Calculated properties

ScTe (P6₃/mmc), In-on-Sc substitution (In_Sc), sublattice concentration 1/16 by r²SCAN => density of states within about 0.4 eV of the Fermi level 0.622 states/eV per atom
Co3PdNi4 (R3m) by LDA => density of states within about 0.4 eV of the Fermi level 1.360 states/eV per atom, spin polarisation near the Fermi level -54.58 %, largest spin moment on one atom 1.694 μB
ZnLaSi (F222) by GGA-PBEsol => density of states within about 0.4 eV of the Fermi level 0.551 states/eV per atom, shear modulus (Hill average) 59.15 GPa, Young's modulus (Hill average) 143.4 GPa, Poisson's ratio (Hill average) 0.212, longitudinal speed of sound in a polycrystal 5.206 km/s, transverse speed of sound in a polycrystal 3.148 km/s
Al₅InCaBa₄ (P6̄m2), neutral missing Ba atom (v_Ba) (14-fold site), 44-atom supercell by HSE => density of states within about 0.4 eV of the Fermi level 0.507 states/eV per atom
infinite-layer CuCaO₂ by r2SCAN+SOC => density of states within about 0.4 eV of the Fermi level 0.172 states/eV per atom
Cr₂ZnTe₄ (Fd3̄m), neutral missing Te atom (v_Te), 28-atom supercell by r2SCAN+rVV10 => density of states within about 0.4 eV of the Fermi level 0.224 states/eV per atom, spin polarisation near the Fermi level 93.44 %, net spin moment of the cell 25.96 μB, largest spin moment on one atom 3.596 μB
Cu₇Ni₅ (P3m1) by LDA => density of states within about 0.4 eV of the Fermi level 0.965 states/eV per atom, spin polarisation near the Fermi level -27.42 %, largest spin moment on one atom 0.422 μB
Ni₄PdPtFe₆ (P4mm) by optB86b-vdW => density of states within about 0.4 eV of the Fermi level 0.832 states/eV per atom, spin polarisation near the Fermi level -43.35 %, largest spin moment on one atom 2.672 μB